DFT results

Formula & Symmetry & Case & Method & Remark & Substitution energy E_sub [eV] \\
\hline
In2PSb & P1 & Ge substituting for Sb (site 2 of 2), 1 in 9 & r2SCAN meta-GGA & doubtful & 1.0 \\
Pb₇S₄Se₃ & P1, no. 1 & As on the Se site (site 2 of 3), 1 in every 6 substituted & WC & doubtful: it includes the strain energy of another functional's geometry & 1.4 \\
intermetallic EuZn₁₁ & I4₁/amd, no. 141 & Li on the Zn site (site 1 of 3), 1 in every 22 substituted & DFT (PBEsol) & - & -0.4 \\
magnesium silver indium selenide (Mg₂AgInSe₄) & Cm, no. 8 & Cu on the Ag site, 1 in every 4 substituted & HSE06 hybrid DFT & doubtful: it includes the strain energy of another functional's geometry & -0.2 \\
Mg2Cd3HgS6 & Cm & Bi substituting for S (next to 3 Cd and 1 Mg), 1 in 18 & r2SCAN meta-GGA & - & 3.6 \\
intermetallic Y₂PtCu₄Ga₃ & P-4m2, no. 115 & Zr on the Y site, 1 in every 8 substituted & PET-OMat-S (machine-learned potential) & - & 0.7 \\
iron germanide (Fe₂Ge₃) & P-4c2, no. 116 & Si on the Ge site (5-fold site), 1 in every 24 substituted & MACE-MPA-0 (machine-learned potential) & - & -0.5 \\
tantalum palladium sulfide (Ta₂PdS₆) & C2/m, no. 12 & Br on the S site (site 2 of 3), 1 in every 18 substituted & r2SCAN+D3(BJ) & - & 0.4 \\
intermetallic HfRh₂Ga & I4/mmm, no. 139 & Ru on the Rh site, 1 in every 16 substituted & PET-OMat-S (machine-learned potential) & - & 0.6 \\
Sc₄SbS₂ & P2₁/m, no. 11 & Se on the S site, 1 in every 8 substituted & r2SCAN meta-GGA & - & 0.8 \\
tungsten aluminum oxide (WAlO₄) & Cmmm, no. 65 & Mo on the W site, 1 in every 4 substituted & HSE06 hybrid DFT & doubtful: the cell's symmetry or starting geometry may have kept it from a lower structure & 0.3 \\
lanthanum platinum silver germanide (La₂Pt₃AgGe₄) & C222, no. 21 & Zn on the Ge site (site 3 of 3), 1 in every 12 substituted & optB88-vdW & doubtful: it includes the strain energy of another functional's geometry & 0.5 \\
intermetallic NbRh & P4/mmm, no. 123 & Ti on the Nb site, 1 in every 16 substituted & HSE06 hybrid DFT & doubtful & -0.6 \\
titanium germanide (Ti₅Ge₃) & P6₃/mcm, no. 193 & Ru on the Ge site, 1 in every 12 substituted & PET-MAD-S 1.6 (machine-learned potential) & - & 1.6 \\
yttrium cobalt gallium germanide (Y₂Co₄GaGe₃) & C222, no. 21 & Al on the Ge site (4-fold site), 1 in every 9 substituted & HSE06 hybrid DFT & doubtful: the cells may differ in a second way, such as a distortion that only some of them made, so their differences needn't come from the stated change & 0.0 \\
intermetallic Ru₂CoCu₄Al & R3m, no. 160 & Zn on the Al site, 1 in every 4 substituted & r2SCAN+rVV10 & - & 1.1 \\
W3Si5C8 & Pm & B substituting for C (site 7 of 8), 1 in 16 & HSE06 hybrid DFT & - & 0.4 \\
full-Heusler MnCo₂Si & - & Nb on the Si site, 1 in every 8 substituted & PET-OMat-S (machine-learned potential) & - & 2.0 \\
Li2FeSiO4 & Pmn21 & Sb substituting for Fe, 1 in 4 & optB88-vdW & doubtful: it includes the strain energy of another functional's geometry & 2.4 \\
Zr2NbMo3N6 & P312 & Hf substituting for Zr (site 1 of 2), 1 in 6 & PET-OMat-S (machine-learned potential) & - & -0.2 \\
magnesium mercury zinc telluride (MgHgZn₂Te₄) & I-4, no. 82 & Ga on the Zn site (site 1 of 2), 1 in every 8 substituted & r2SCAN meta-GGA & doubtful & 1.0 \\
RbKPb2I6 & R3 & Se substituting for I (site 1 of 2), 1 in 18 & HSE06 hybrid DFT & - & 1.9 \\
Pb₄Sn₂S₅Se & Pm, no. 6 & Br on the S site (site 1 of 5), 1 in every 20 substituted & HSE06 hybrid DFT & doubtful: it includes the strain energy of another functional's geometry & 0.4 \\
Ga₇AlP₂As₆ & R3m, no. 160 & In on the Ga site (site 4 of 7), 1 in every 21 substituted & DFT (PBEsol) & - & 0.3 \\